Computed values

KLiCu2Br4 (I222)
functional: vdW-DF3-opt2
formation energy: -1.14 eV/atom